Relaxed structures from a DFT study of Mo(CO)6 adsorbed on θ-TaN(0001), with a full layer of NH in the places of the next N

They can include metastable forms and reference structures, such as a clean host or a free molecule. Learned potentials proposed many of the starting structures, and made any amorphous part.

A slab (C6H12MoN48O6Ta48), relaxed in r2SCAN+rVV10 with the first 36 atoms held:
121
Lattice="10.1499 0 0 -5.0749 8.79 0 0 0 32" pbc="T T F"
Ta 0 0 5
Ta 5.075 0 5
Ta 2.537 1.465 5
Ta 7.612 1.465 5
Ta 0 2.93 5
Ta 5.075 2.93 5
Ta -2.537 4.395 5
Ta 2.537 4.395 5
Ta 0 5.86 5
Ta 5.075 5.86 5
Ta -2.537 7.325 5
Ta 2.537 7.325 5
N 3.383 0 6.44
N 8.458 0 6.44
N 0.846 1.465 6.44
N 5.921 1.465 6.44
N -1.692 2.93 6.44
N 3.383 2.93 6.44
N 0.846 4.395 6.44
N 5.921 4.395 6.44
N -1.692 5.86 6.44
N 3.383 5.86 6.44
N -4.229 7.325 6.44
N 0.846 7.325 6.44
Ta 0 0 7.88
Ta 5.075 0 7.88
Ta 2.537 1.465 7.88
Ta 7.612 1.465 7.88
Ta 0 2.93 7.88
Ta 5.075 2.93 7.88
Ta -2.537 4.395 7.88
Ta 2.537 4.395 7.88
Ta 0 5.86 7.88
Ta 5.075 5.86 7.88
Ta -2.537 7.325 7.88
Ta 2.537 7.325 7.88
N 3.383 -0.001 9.313
N 8.458 -0.001 9.313
N 0.846 1.464 9.313
N 5.92 1.464 9.313
N -1.692 2.929 9.312
N 3.383 2.929 9.313
N 0.845 4.395 9.313
N 5.92 4.394 9.312
N -1.692 5.86 9.313
N 3.383 5.86 9.312
N -4.229 7.324 9.313
N 0.845 7.325 9.313
Ta 2.537 1.463 10.771
Ta 7.611 1.464 10.769
Ta -0.001 2.929 10.77
Ta 5.074 2.928 10.77
Ta 2.536 4.394 10.769
Ta 7.611 4.394 10.77
Ta -0.001 5.859 10.77
Ta 5.074 5.859 10.769
Ta -2.538 7.324 10.771
Ta 2.536 7.324 10.77
Ta -0.001 8.789 10.771
Ta 5.074 8.789 10.77
N 3.382 -0.001 12.177
N 8.458 -0.001 12.174
N 0.845 1.464 12.175
N 5.92 1.464 12.175
N 3.382 2.929 12.175
N 8.457 2.929 12.174
N 0.845 4.395 12.174
N 5.92 4.394 12.174
N -1.693 5.859 12.176
N 3.382 5.859 12.174
N 0.845 7.324 12.176
N 5.92 7.324 12.175
Ta 2.536 1.463 13.642
Ta 7.612 1.463 13.636
Ta -0.001 2.93 13.636
Ta 5.073 2.927 13.637
Ta 2.535 4.394 13.636
Ta 7.61 4.393 13.636
Ta -0.002 5.86 13.638
Ta 5.073 5.857 13.635
Ta -2.539 7.324 13.642
Ta 2.537 7.324 13.636
Ta -5.075 8.788 13.637
Ta -0.002 8.788 13.642
N 3.383 0.001 14.881
N 8.458 0.001 14.87
N 0.843 1.467 14.869
N 5.924 1.469 14.869
N -1.691 2.931 14.87
N 3.384 2.935 14.869
N 0.846 4.396 14.87
N 5.921 4.396 14.87
N -1.692 5.858 14.87
N 3.384 5.861 14.87
N 0.849 7.324 14.87
N 5.917 7.325 14.868
H 3.386 0.008 15.895
H 8.449 0.007 15.882
H 0.826 1.488 15.879
H 5.95 1.482 15.879
H -1.688 2.936 15.882
H 3.384 2.966 15.879
H 0.856 4.39 15.882
H 5.93 4.414 15.882
H -1.694 5.842 15.881
H 3.387 5.866 15.882
H 0.874 7.324 15.88
H 5.901 7.314 15.878
O 6.055 0.039 17.844
O 1.995 2.426 17.827
O -3.085 6.507 17.843
C 5.06 0.055 18.406
C 2.488 1.564 18.392
C -2.594 7.372 18.406
Mo 3.338 0.076 19.53
C 1.663 0.094 20.717
C 4.176 1.526 20.717
C -0.916 7.424 20.738
O 0.736 0.105 21.384
O 4.64 2.329 21.382
O -0.462 6.625 21.414

A slab (C6H12MoN48O6Ta48), relaxed in r2SCAN+rVV10 with the first 36 atoms held:
121
Lattice="10.1499 0 0 -5.0749 8.79 0 0 0 32" pbc="T T F"
Ta 0 0 5
Ta 5.075 0 5
Ta 2.537 1.465 5
Ta 7.612 1.465 5
Ta 0 2.93 5
Ta 5.075 2.93 5
Ta -2.537 4.395 5
Ta 2.537 4.395 5
Ta 0 5.86 5
Ta 5.075 5.86 5
Ta -2.537 7.325 5
Ta 2.537 7.325 5
N 3.383 0 6.44
N 8.458 0 6.44
N 0.846 1.465 6.44
N 5.921 1.465 6.44
N -1.692 2.93 6.44
N 3.383 2.93 6.44
N 0.846 4.395 6.44
N 5.921 4.395 6.44
N -1.692 5.86 6.44
N 3.383 5.86 6.44
N -4.229 7.325 6.44
N 0.846 7.325 6.44
Ta 0 0 7.88
Ta 5.075 0 7.88
Ta 2.537 1.465 7.88
Ta 7.612 1.465 7.88
Ta 0 2.93 7.88
Ta 5.075 2.93 7.88
Ta -2.537 4.395 7.88
Ta 2.537 4.395 7.88
Ta 0 5.86 7.88
Ta 5.075 5.86 7.88
Ta -2.537 7.325 7.88
Ta 2.537 7.325 7.88
N 3.383 -0.001 9.313
N 8.457 -0.001 9.313
N 0.845 1.465 9.313
N 5.92 1.464 9.313
N -1.692 2.93 9.313
N 3.383 2.93 9.313
N 0.845 4.395 9.313
N 5.921 4.395 9.313
N -1.692 5.86 9.313
N 3.383 5.86 9.313
N -4.229 7.325 9.313
N 0.845 7.324 9.313
Ta 2.536 1.464 10.769
Ta 7.611 1.464 10.77
Ta -0.002 2.929 10.77
Ta 5.074 2.929 10.77
Ta 2.536 4.394 10.77
Ta 7.611 4.394 10.771
Ta -0.001 5.859 10.771
Ta 5.074 5.859 10.77
Ta -2.539 7.323 10.771
Ta 2.536 7.323 10.77
Ta -0.002 8.788 10.77
Ta 5.074 8.789 10.77
N 3.381 0 12.175
N 0.844 1.466 12.174
N 5.919 1.463 12.174
N 3.382 2.929 12.174
N 8.456 2.929 12.175
N 0.845 4.395 12.175
N 5.92 4.393 12.175
N -1.693 5.859 12.178
N 3.384 5.859 12.175
N -4.23 7.325 12.175
N 0.845 7.324 12.176
N 3.382 8.789 12.174
Ta 10.148 0.001 13.636
Ta 2.533 1.464 13.636
Ta 7.608 1.462 13.636
Ta -0.003 2.931 13.636
Ta 5.073 2.926 13.636
Ta 2.538 4.395 13.637
Ta 7.611 4.393 13.641
Ta -0.001 5.858 13.642
Ta 5.076 5.858 13.637
Ta -2.539 7.324 13.641
Ta 2.537 7.322 13.638
Ta -0.003 8.785 13.636
N 3.381 0.006 14.868
N 8.458 0.001 14.871
N 0.844 1.469 14.87
N 5.919 1.463 14.871
N 3.383 2.931 14.871
N 8.456 2.926 14.868
N 0.849 4.395 14.87
N 5.918 4.393 14.87
N -1.692 5.861 14.879
N 3.386 5.861 14.871
N -4.232 7.33 14.869
N 0.849 7.328 14.871
H 3.396 0.037 15.878
H 8.462 0.007 15.883
H 0.842 1.485 15.882
H 5.916 1.459 15.883
H -1.678 2.908 15.878
H 3.386 2.936 15.883
H 0.864 4.38 15.881
H 5.896 4.39 15.88
H -1.691 5.87 15.892
H 3.402 5.867 15.883
H 5.895 7.346 15.879
H 0.863 7.353 15.882
O 5.561 5.91 17.824
O -0.475 3.608 17.85
O -0.498 8.223 17.891
C -1.004 4.438 18.43
C 6.547 5.904 18.402
C -1.017 7.38 18.46
Mo -1.909 5.893 19.565
C 7.376 4.42 20.706
C -2.783 7.325 20.75
C -0.278 5.884 20.812
O 6.894 3.599 21.336
O -3.269 8.12 21.409
O 0.623 5.878 21.513

A slab (C6H12MoN48O6Ta48), relaxed in r2SCAN+rVV10 with the first 36 atoms held:
121
Lattice="10.1499 0 0 -5.0749 8.79 0 0 0 32" pbc="T T F"
Ta 0 0 5
Ta 5.075 0 5
Ta 2.537 1.465 5
Ta 7.612 1.465 5
Ta 0 2.93 5
Ta 5.075 2.93 5
Ta -2.537 4.395 5
Ta 2.537 4.395 5
Ta 0 5.86 5
Ta 5.075 5.86 5
Ta -2.537 7.325 5
Ta 2.537 7.325 5
N 3.383 0 6.44
N 8.458 0 6.44
N 0.846 1.465 6.44
N 5.921 1.465 6.44
N -1.692 2.93 6.44
N 3.383 2.93 6.44
N 0.846 4.395 6.44
N 5.921 4.395 6.44
N -1.692 5.86 6.44
N 3.383 5.86 6.44
N -4.229 7.325 6.44
N 0.846 7.325 6.44
Ta 0 0 7.88
Ta 5.075 0 7.88
Ta 2.537 1.465 7.88
Ta 7.612 1.465 7.88
Ta 0 2.93 7.88
Ta 5.075 2.93 7.88
Ta -2.537 4.395 7.88
Ta 2.537 4.395 7.88
Ta 0 5.86 7.88
Ta 5.075 5.86 7.88
Ta -2.537 7.325 7.88
Ta 2.537 7.325 7.88
N 3.383 -0.001 9.313
N 8.458 -0.001 9.313
N 0.846 1.464 9.313
N 5.92 1.464 9.313
N -1.692 2.929 9.313
N 3.383 2.929 9.313
N 0.845 4.394 9.313
N 5.92 4.395 9.313
N -1.692 5.86 9.313
N 3.383 5.859 9.313
N -4.229 7.324 9.313
N 0.846 7.324 9.313
Ta 2.537 1.463 10.77
Ta 7.612 1.463 10.77
Ta -0.001 2.928 10.77
Ta 5.074 2.928 10.77
Ta 2.537 4.393 10.77
Ta 7.611 4.394 10.77
Ta -0.001 5.859 10.77
Ta 5.074 5.859 10.77
Ta -2.538 7.323 10.77
Ta 2.537 7.323 10.77
Ta -0.001 8.788 10.77
Ta 5.074 8.788 10.77
N 0.846 1.464 12.176
N 5.92 1.464 12.175
N 3.383 2.929 12.175
N 8.458 2.929 12.175
N 0.845 4.394 12.175
N 5.92 4.394 12.175
N -1.692 5.859 12.175
N 3.383 5.859 12.175
N 0.846 7.324 12.175
N 5.92 7.324 12.176
N -1.692 8.788 12.176
N 3.383 8.789 12.175
Ta 2.537 1.462 13.639
Ta 7.612 1.463 13.636
Ta -0.002 2.928 13.638
Ta 5.073 2.927 13.637
Ta 2.536 4.392 13.638
Ta 7.611 4.393 13.636
Ta -0.001 5.859 13.637
Ta 5.074 5.857 13.639
Ta -2.539 7.322 13.638
Ta 2.537 7.322 13.637
Ta -0.001 8.788 13.638
Ta 5.074 8.789 13.639
N 8.457 -0.001 14.868
N 0.848 1.467 14.872
N 5.922 1.466 14.87
N -1.692 2.931 14.871
N 3.384 2.932 14.869
N 0.846 4.396 14.872
N 5.922 4.394 14.871
N -1.689 5.859 14.867
N 3.384 5.86 14.872
N -4.23 7.326 14.873
N 0.847 7.326 14.872
N -1.691 8.788 14.871
H 8.447 0.02 15.878
H 0.855 1.488 15.882
H 5.923 1.48 15.882
H 3.407 2.942 15.88
H 8.455 2.93 15.883
H 0.847 4.402 15.884
H 5.934 4.397 15.883
H -1.689 5.843 15.878
H 3.386 5.864 15.884
H 0.853 7.332 15.884
H 5.91 7.332 15.884
H -1.68 8.78 15.882
O 9.387 0.971 17.866
O 3.919 1.587 17.857
O -3 6.037 17.871
C 0.161 0.597 18.426
C 3.124 0.988 18.419
C -3.11 7.026 18.432
Mo -3.32 8.739 19.552
C 1.539 1.612 20.735
C -1.777 8.107 20.75
C 5.51 7.731 20.755
O 1.416 2.534 21.398
O 4.778 7.172 21.43
O -0.925 7.76 21.424

A slab (C6H12MoN48O6Ta48), relaxed in r2SCAN+rVV10 with the first 36 atoms held:
121
Lattice="10.1499 0 0 -5.0749 8.79 0 0 0 32" pbc="T T F"
Ta 0 0 5
Ta 5.075 0 5
Ta 2.537 1.465 5
Ta 7.612 1.465 5
Ta 0 2.93 5
Ta 5.075 2.93 5
Ta -2.537 4.395 5
Ta 2.537 4.395 5
Ta 0 5.86 5
Ta 5.075 5.86 5
Ta -2.537 7.325 5
Ta 2.537 7.325 5
N 3.383 0 6.44
N 8.458 0 6.44
N 0.846 1.465 6.44
N 5.921 1.465 6.44
N -1.692 2.93 6.44
N 3.383 2.93 6.44
N 0.846 4.395 6.44
N 5.921 4.395 6.44
N -1.692 5.86 6.44
N 3.383 5.86 6.44
N -4.229 7.325 6.44
N 0.846 7.325 6.44
Ta 0 0 7.88
Ta 5.075 0 7.88
Ta 2.537 1.465 7.88
Ta 7.612 1.465 7.88
Ta 0 2.93 7.88
Ta 5.075 2.93 7.88
Ta -2.537 4.395 7.88
Ta 2.537 4.395 7.88
Ta 0 5.86 7.88
Ta 5.075 5.86 7.88
Ta -2.537 7.325 7.88
Ta 2.537 7.325 7.88
N 3.383 0 9.313
N 8.458 -0.001 9.313
N 0.845 1.465 9.313
N 5.92 1.464 9.313
N -1.692 2.929 9.313
N 3.383 2.929 9.313
N 0.845 4.394 9.313
N 5.921 4.395 9.313
N -1.692 5.86 9.313
N 3.383 5.859 9.313
N -4.229 7.325 9.313
N 0.845 7.324 9.313
Ta 2.537 1.464 10.77
Ta 7.612 1.463 10.77
Ta -0.001 2.929 10.771
Ta 5.074 2.929 10.77
Ta 2.537 4.393 10.77
Ta 7.612 4.394 10.77
Ta -0.001 5.858 10.77
Ta 5.074 5.859 10.77
Ta -2.538 7.324 10.77
Ta 2.536 7.323 10.77
Ta -0.001 8.789 10.77
Ta 5.074 8.789 10.77
N 3.383 -0.001 12.175
N 0.846 1.464 12.176
N 5.921 1.464 12.175
N 3.384 2.93 12.175
N 8.458 2.929 12.176
N 0.845 4.394 12.176
N 5.921 4.395 12.175
N -1.693 5.86 12.175
N 3.383 5.858 12.175
N 0.845 7.324 12.175
N 5.919 7.324 12.175
N 3.383 8.788 12.175
Ta 2.537 1.465 13.637
Ta 7.612 1.461 13.637
Ta -0.001 2.928 13.64
Ta 5.076 2.928 13.637
Ta -2.538 4.393 13.639
Ta 2.536 4.392 13.639
Ta -0.003 5.858 13.637
Ta 5.074 5.858 13.639
Ta -2.54 7.325 13.637
Ta 2.535 7.321 13.637
Ta -0.001 8.788 13.638
Ta 5.073 8.789 13.639
N 3.384 0.002 14.872
N 0.848 1.466 14.872
N 5.922 1.466 14.872
N -1.692 2.929 14.872
N 3.387 2.93 14.868
N 0.845 4.397 14.872
N 5.921 4.396 14.872
N -1.692 5.864 14.868
N 3.384 5.861 14.872
N -4.229 7.326 14.872
N 0.845 7.326 14.872
N 3.381 8.788 14.868
H 3.386 0.003 15.884
H 0.865 1.462 15.883
H 5.923 1.474 15.883
H 3.404 2.948 15.879
H 8.447 2.928 15.883
H 0.849 4.418 15.883
H 5.929 4.408 15.884
H -1.706 5.877 15.879
H 3.391 5.859 15.884
H 0.852 7.333 15.884
H 5.916 7.332 15.883
H 3.39 8.778 15.879
O 9.809 0.267 17.887
O 2.542 3.986 17.879
O -2.13 4.609 17.882
C -0.209 1.253 18.449
C 1.623 3.607 18.441
C -1.336 4.01 18.444
Mo 0.029 2.962 19.571
C 1.341 1.937 20.771
C 8.632 2.345 20.771
C 0.268 4.619 20.758
O 2.066 1.369 21.446
O 7.775 2.006 21.445
O 0.405 5.535 21.425

A slab (C6H12MoN48O6Ta48), relaxed in rev-vdW-DF2 with the first 36 atoms held:
121
Lattice="10.1844 0 0 -5.0922 8.8199 0 0 0 32.1088" pbc="T T F"
Ta 0 0 5.017
Ta 5.092 0 5.017
Ta 2.546 1.47 5.017
Ta 7.638 1.47 5.017
Ta 0 2.94 5.017
Ta 5.092 2.94 5.017
Ta -2.546 4.41 5.017
Ta 2.546 4.41 5.017
Ta 0 5.88 5.017
Ta 5.092 5.88 5.017
Ta -2.546 7.35 5.017
Ta 2.546 7.35 5.017
N 3.394 0 6.462
N 8.487 0 6.462
N 0.849 1.47 6.462
N 5.941 1.47 6.462
N -1.698 2.94 6.462
N 3.395 2.94 6.462
N 0.849 4.41 6.462
N 5.941 4.41 6.462
N -1.698 5.88 6.462
N 3.394 5.88 6.462
N -4.243 7.35 6.462
N 0.849 7.35 6.462
Ta 0 0 7.907
Ta 5.092 0 7.907
Ta 2.546 1.47 7.907
Ta 7.638 1.47 7.907
Ta 0 2.94 7.907
Ta 5.092 2.94 7.907
Ta -2.546 4.41 7.907
Ta 2.546 4.41 7.907
Ta 0 5.88 7.907
Ta 5.092 5.88 7.907
Ta -2.546 7.35 7.907
Ta 2.546 7.35 7.907
N 3.395 0 9.345
N 8.487 0 9.345
N 0.849 1.47 9.345
N 5.941 1.47 9.345
N -1.697 2.94 9.344
N 3.394 2.94 9.345
N 0.848 4.41 9.345
N 5.941 4.41 9.344
N -1.697 5.88 9.345
N 3.395 5.88 9.344
N -4.243 7.35 9.345
N 0.848 7.35 9.345
Ta 5.092 -0.001 10.807
Ta 2.546 1.469 10.807
Ta 7.638 1.469 10.806
Ta 0 2.939 10.806
Ta 5.092 2.939 10.806
Ta -2.547 4.409 10.806
Ta 2.546 4.409 10.806
Ta -0.001 5.88 10.806
Ta 5.092 5.879 10.806
Ta -2.546 7.349 10.807
Ta 2.546 7.349 10.806
Ta -5.092 8.819 10.806
N 3.395 0 12.217
N 8.488 0 12.215
N 0.849 1.47 12.216
N 5.941 1.47 12.216
N -1.697 2.94 12.214
N 3.395 2.94 12.216
N 0.848 4.411 12.215
N 5.941 4.409 12.215
N -1.697 5.88 12.216
N 3.395 5.88 12.214
N -4.243 7.35 12.216
N 0.849 7.35 12.216
Ta 2.546 1.469 13.685
Ta 7.639 1.469 13.681
Ta 0 2.94 13.681
Ta 5.091 2.938 13.682
Ta 2.545 4.41 13.68
Ta 7.637 4.408 13.68
Ta -0.001 5.88 13.682
Ta 5.092 5.878 13.681
Ta -2.546 7.349 13.685
Ta 2.547 7.349 13.681
Ta -5.091 8.819 13.682
Ta 0 8.819 13.685
N 3.396 0.001 14.928
N 8.488 0.001 14.921
N 0.847 1.473 14.921
N 5.944 1.473 14.92
N -1.696 2.941 14.921
N 3.396 2.944 14.919
N 0.85 4.411 14.921
N 5.942 4.412 14.921
N -1.696 5.878 14.92
N 3.396 5.881 14.921
N 0.852 7.35 14.92
N 5.94 7.35 14.921
H 8.481 0.006 15.943
H 0.84 1.494 15.941
H 5.968 1.48 15.94
H -1.694 2.946 15.943
H 3.39 2.968 15.939
H 0.858 4.408 15.943
H 5.95 4.425 15.943
H -1.703 5.865 15.94
H 3.398 5.886 15.943
H 5.933 7.338 15.941
H 0.876 7.352 15.94
H 3.4 0.006 15.951
O 6.163 0 17.981
O 2.106 2.339 17.975
O -2.975 6.493 17.993
C 5.178 0.007 18.577
C 2.606 1.489 18.57
C -2.48 7.349 18.586
Mo 3.467 0.017 19.721
C 1.789 0.025 20.914
C 4.302 1.48 20.904
C -0.79 7.394 20.929
O 0.853 0.03 21.581
O 4.765 2.298 21.567
O -0.326 6.591 21.608

A slab (C6H12MoN48O6Ta48), relaxed in vdW-DF2 with the first 36 atoms held:
121
Lattice="10.427 0 0 -5.2135 9.03 0 0 0 32.8736" pbc="T T F"
Ta 0 0 5.136
Ta 5.214 0 5.136
Ta 2.606 1.505 5.136
Ta 7.82 1.505 5.136
Ta 0 3.01 5.136
Ta 5.214 3.01 5.136
Ta -2.606 4.515 5.136
Ta 2.606 4.515 5.136
Ta 0 6.02 5.136
Ta 5.213 6.02 5.136
Ta -2.606 7.525 5.136
Ta 2.606 7.525 5.136
N 3.475 0 6.616
N 8.689 0 6.616
N 0.869 1.505 6.616
N 6.083 1.505 6.616
N -1.738 3.01 6.616
N 3.475 3.01 6.616
N 0.869 4.515 6.616
N 6.083 4.515 6.616
N -1.738 6.02 6.616
N 3.475 6.02 6.616
N -4.345 7.525 6.616
N 0.869 7.525 6.616
Ta 0 0 8.095
Ta 5.214 0 8.095
Ta 2.606 1.505 8.095
Ta 7.82 1.505 8.095
Ta 0 3.01 8.095
Ta 5.214 3.01 8.095
Ta -2.606 4.515 8.095
Ta 2.606 4.515 8.095
Ta 0 6.02 8.095
Ta 5.213 6.02 8.095
Ta -2.606 7.525 8.095
Ta 2.606 7.525 8.095
N 3.475 0 9.566
N 8.689 0 9.566
N 0.869 1.505 9.566
N 6.082 1.504 9.566
N -1.738 3.01 9.566
N 3.475 3.01 9.566
N 0.868 4.515 9.566
N 6.082 4.514 9.566
N -1.738 6.02 9.566
N 3.475 6.02 9.566
N -4.345 7.525 9.566
N 0.868 7.525 9.566
Ta 0 -0.001 11.065
Ta 5.212 -0.001 11.066
Ta 2.606 1.504 11.066
Ta 7.819 1.504 11.064
Ta -0.001 3.009 11.065
Ta 5.212 3.009 11.065
Ta 2.606 4.514 11.064
Ta 7.819 4.514 11.065
Ta -0.001 6.02 11.065
Ta 5.213 6.019 11.064
Ta -2.608 7.524 11.066
Ta 2.606 7.524 11.065
N 3.475 0 12.508
N 8.689 0 12.506
N 0.868 1.505 12.507
N 6.082 1.505 12.507
N -1.739 3.01 12.505
N 3.475 3.01 12.507
N 0.868 4.516 12.506
N 6.081 4.514 12.506
N -1.739 6.02 12.507
N 3.475 6.02 12.505
N 0.868 7.525 12.507
N 6.082 7.524 12.507
Ta 5.212 -0.001 14.013
Ta 2.606 1.504 14.013
Ta 7.82 1.504 14.009
Ta -0.001 3.01 14.009
Ta 5.212 3.008 14.01
Ta 2.604 4.515 14.009
Ta 7.818 4.514 14.009
Ta -0.002 6.021 14.012
Ta 5.212 6.018 14.008
Ta -2.608 7.525 14.013
Ta 2.606 7.525 14.009
Ta -5.213 9.029 14.01
N 3.475 0.001 15.267
N 8.688 0.001 15.259
N 0.866 1.507 15.258
N 6.085 1.508 15.257
N -1.738 3.011 15.259
N 3.476 3.014 15.258
N 0.869 4.516 15.26
N 6.083 4.517 15.259
N -1.739 6.019 15.26
N 3.476 6.021 15.259
N 0.871 7.526 15.26
N 6.079 7.525 15.257
H 3.477 0.005 16.285
H 8.681 0.005 16.277
H 0.854 1.527 16.273
H 6.108 1.511 16.273
H -1.736 3.014 16.276
H 3.47 3.038 16.273
H 0.876 4.509 16.277
H 6.089 4.528 16.277
H -1.747 6.007 16.276
H 3.478 6.024 16.276
H 0.891 7.531 16.276
H 6.07 7.51 16.273
O 6.13 0.09 18.328
O 2.039 2.49 18.288
O -3.143 6.778 18.327
C 5.146 0.114 18.928
C 2.529 1.641 18.895
C -2.671 7.641 18.928
Mo 3.393 0.143 20.094
C 1.663 0.165 21.293
C 4.241 1.653 21.293
C -0.977 7.712 21.354
O 0.717 0.178 21.948
O 4.703 2.478 21.948
O -0.518 6.916 22.047
